Calculations on ZnCd₄MgSe₃S₃ (space group Pm) with MACE-MPA-0 (machine-learned potential) yield a formation energy of -0.8 eV/atom. Calculations on Ti₃ZrSO₇ (space group Cm) with revPBE yield a mean electron effective mass of 1.61 m_e. With GGA-PBEsol, we obtain for TaNbCP (space group P-6m2) (remark: without LO-TO splitting) a highest zone-center phonon frequency of 563 cm-1. Calculations on the (112̄0) surface of ordered ZnS₀.₅Se₀.₅ (space group R3m) (slab thickness = 5.8 Å) with HSE06@PBE yield an ionization energy of 6.5 eV.